First-principles data

1. (PF3)(P2O2F4) [#1]: HSE06 calculated band gap 6.90 eV
2. Pa2FeSi3 [#44]: r²SCAN volume 18.2 Å3/atom
3. CdSn2 [#191]: r²SCAN E_f 0.14 eV/atom
4. CaWO4 [I41/a]: HSE06 calculated band gap 5.71 eV
5. NaLiGaSb [#216]: HSE06 calculated minimum direct band gap 0.69 eV, mass per unit volume 4.17 g/cm3
6. Li2BeF4 [#62]: r²SCAN+rVV10 mass per unit volume 2.63 g/cm3, formation energy with respect to competing phases -4 meV atom⁻¹, E_coh per atom 4.87 eV/atom
7. PaNi2B2C [#139]: r²SCAN magnetic moment 0.00 μB per atom
8. CaLu2HfO6 [#2]: r²SCAN magnetic moment 0.00 μB per atom